DFT results

compound; space group; system; theory; remark; result; experiment
PbTi₂O₆; No. 162; -; B3LYP; -; "theoretical least direct gap 3.02 eV; theoretical band gap with spin-orbit coupling 2.63 eV; density 6.34 g/cm³; energy above competing phases 66 meV/atom"; -
ThCr₂Si₂; No. 139; -; r2SCAN; -; "density 7.25 g/cm³; energy above competing phases -164 meV/atom; cohesive energy 5.02 eV/atom; states at Fermi level 0.33 per eV per atom"; density 7.53 g/cm³ (ThCr2Si2 type, X-ray density, X-ray diffraction)
(112) Ba₂YGaTe₅ surface; No. 36; -; r2SCAN+rVV10; -; surface energy 0.58 J/m²; -
ZnTiNb₂O₈; No. 3; -; r2SCAN+rVV10; -; volume 10.9 Å³ per atom; -
LiSc₂O₃; No. 71; -; r2SCAN; -; "shear modulus 111 GPa; Young's modulus 270 GPa"; -
Ag₂GeS₃; No. 36; -; r2SCAN; -; "density 4.76 g/cm³; energy above competing phases 5 meV/atom; cohesive energy 3.38 eV/atom"; density 4.82 g/cm³ (orthorhombic, experimental)
AgCd₂BS₄; No. 31; temperature: 300, mass of: Cd, mass: 200.6; Boltzmann equation in r2SCAN, with Cd's mass set to 200.6; -; "mean lattice thermal conductivity at 300 K by the Boltzmann equation in r2SCAN, with one element's mass changed 1.44 W/(m K); lattice thermal conductivity in its best direction at 300 K by the Boltzmann equation in r2SCAN, with one element's mass changed 1.57 W/(m K); lattice thermal conductivity in its worst direction at 300 K by the Boltzmann equation in r2SCAN, with one element's mass changed 1.34 W/(m K); ratio of the best direction's lattice thermal conductivity to the worst's at 300 K by the Boltzmann equation in r2SCAN, with one element's mass changed 1.17; mean lattice thermal conductivity with one isotope of each element at 300 K by the Boltzmann equation in r2SCAN, with one element's mass changed 1.45 W/(m K); mean width of the phonons, as a share of their frequency, at 300 K by the Boltzmann equation in r2SCAN, with one element's mass changed 2.71 %"; -
CaPo; Fm-3m; -; a photodiode's simulation (drift-diffusion, with HSE06's gap and AMSET on r2SCAN's bands); -; "photodiode bandwidth 2.81 GHz; bandwidth-efficiency product 2.81 GHz; saturation current density 131.3 A/cm²; quantum efficiency at 193 nm 100 %"; -
HoTa₃O₉; No. 11; -; r2SCANh; -; "electronic permittivity 4.62; lowest optical vibration at Γ -40 cm⁻¹; highest vibration at Γ, with the longitudinal shift 976 cm⁻¹"; -
SrZn₂As₂; No. 164; -; HSE06; -; "theoretical least direct gap 1.10 eV; theoretical band gap with spin-orbit coupling 0.99 eV; density 5.40 g/cm³; energy above competing phases -96 meV/atom"; -
Ca₃Ga₂P₄; No. 15; -; r2SCAN+rVV10; -; "density 3.21 g/cm³; energy above competing phases -2 meV/atom; cohesive energy 4.04 eV/atom"; density 3.174 g/cm³ (monoclinic, single crystal, 200 K, X-ray density)
Na₆WN₄; No. 137; -; HSE06+D3; -; net moment 0.00 μB per atom; -
CuAl3Sb2Te2; P-4m2; -; HSE06 with spin-orbit coupling where it matters, at 300 K; -; density-of-states mass of the electrons in HSE06 0.45 mₑ; -
keutschite (AgCu₂AsS₄); -; (001) facet; r2SCAN; -; surface energy 0.37 J/m²; -
Mn₄FeGe; No. 65; -; r2SCAN+DMFT at 600 K with a fixed double counting; -; "resistivity's change with a tenth of the assumed scattering rate 1 %; paramagnet's power factor at 600 K by DMFT 0.4 μW/(cm K²); electrons' thermal conductivity at 600 K by DMFT 9.53 W/(m K)"; -
ZrSiO₃; No. 148; -; r2SCAN+U+rVV10; -; energy of formation -2.82 eV per atom; -
KPd2O3; R-3m; carriers: holes; HSE06 without spin-orbit coupling, averaged at 300 K, over all directions; -; mean hole mass in HSE06 without spin-orbit coupling 2.37 mₑ; -
MgHgSi2P4; I-4; -; G0W0@r2SCAN (with r2SCAN's spin-orbit coupling added); -; "theoretical least direct gap by G0W0 with spin-orbit coupling 2.34 eV; theoretical excess of the least direct gap over the band gap by G0W0 with spin-orbit coupling 0.04 eV"; -
Ag3Au2Sn; Fddd; (111) surface; PBEsol; -; surface energy 0.91 J/m²; -
GaV₃O₈; No. 8; -; r2SCAN+rVV10; -; energy of formation -2.51 eV per atom; -
Hf₄CoGa; No. 125; -; r2SCAN; -; energy of formation -0.27 eV per atom; -
Hf3AlO; Cmcm; -; Meep, on r2SCAN; -; "wire-grid extinction ratio at 365 nm 26.9 dB; wire-grid transmittance at 365 nm 65 %"; -
orthorhombic barium metaniobate; No. 20; -; r2SCANh; -; static permittivity 44.3; BaNb2O6 (hexagonal): static permittivity 42 (ceramic, at microwave frequency)
orthorhombic zirconium(IV) molybdate; -; -; HSE06; -; "theoretical least direct gap 4.78 eV; theoretical band gap with spin-orbit coupling 4.63 eV"; -
CaNdYBeO₅; No. 33; -; DD-RSH-CAM; 4f levels left out; theoretical excess of the least direct gap over the band gap by DD-RSH-CAM 0.00 eV; -
(114) InSn₂Br₅ surface; No. 140; -; r2SCAN+rVV10; -; surface energy 0.21 J/m²; -
(001) TaI₂Br₂ surface; No. 71; -; r2SCAN+rVV10; -; surface energy 0.16 J/m²; -
wurtzite cadmium(II) selenide; No. 186; temperature: 300, grain: 20; PBEsol; -; lattice thermal conductivity along c at 300 K by the Boltzmann equation in PBEsol 6.98 W/(m K); thermal conductivity 6.9 W/(m K) (hexagonal, point group 6mm, single crystal, along c, 293 K)
MgGa₂GeN₄; No. 31; -; HSE06; -; volume 11.5 Å³ per atom; -
K3SbS4; I-43m; -; r2SCAN; -; electronic permittivity 3.80; -
(101̄1) TbMn₆Ge₆ surface; No. 191; -; r2SCAN; -; work function 4.49 eV; -
LiCa₂Al₃; No. 166; -; r2SCAN with the coupling to phonons; -; Sommerfeld coefficient γ in r2SCAN, with any correction for spin-orbit coupling 11.52 mJ/(mol K²); -